AgMg2GaTe4 in I-42m; PBEsol; minimum optical phonon frequency ω_min at the Γ point (imaginary modes negative) 36.45 1/cm
CaIrSn in P4/nmm; r2SCAN; minimum optical phonon frequency ω_min at the Γ point (imaginary modes negative) 86.32 1/cm